WPt5 [P-62m], +2% uniaxial strain along [1-100]
functional: SevenNet-0 (machine-learned potential)
average volume per atom: 15.8 Å³/atom

Zn<sub>3</sub>Sc<sub>2</sub>O<sub>6</sub> [R3m]
functional: RS-DDH
theoretical electronic band gap: 4.41 eV

tetragonal platinous sulfide
functional: DFT-PBEsol
elastic modulus C<sub>44</sub>: 28.50 GPa
polycrystalline Poisson's ratio ν (Hill average): 0.395
longitudinal sound speed in the polycrystalline material: 4.343 km s⁻¹
polycrystalline transverse sound velocity: 1.812 km s⁻¹
Debye temperature from elastic constants: 231.6 K

Y<sub>2</sub>PtTe [R-3m]
functional: DFT-r2SCAN
remark: without LO-TO splitting
ω<sub>max</sub>(Γ): 175 cm-1

Ga<sub>5</sub>Sb<sub>3</sub>Se<sub>3</sub> [Pmm2]
functional: DFT (LDA)
theoretical electronic band gap: 0.00 eV

HfNbBN [R3m]
functional: DFT-r2SCAN
in-plane ρ<sub>0</sub> × λ (⊥ c): 9.872 10⁻¹⁶ Ω m²
ρλ product along [001]: 11.23 10⁻¹⁶ Ω m²

Cd<sub>3</sub>ZnSe<sub>4</sub> [Cm]
functional: DFT (LDA)
ΔE<sub>f</sub>: -0.55 eV per atom

SnGeS<sub>4</sub> [I-4], under biaxial strain of +4.5% in the (100) plane, other dimensions fixed
functional: HSE06+BSE
electron–hole binding energy of the lowest direct excitonic state: 0.522 eV
first bright exciton energy E<sub>X</sub>: 2.821 eV
BSE refractive index at 589 nm: 2.562